With r2SCAN, we obtain for neutral Li_i in ordered Sn0.75Ge0.25O2 [Immm, No. 71] (24-atom cell) a greatest distance moved by any host atom of 0.219 Å.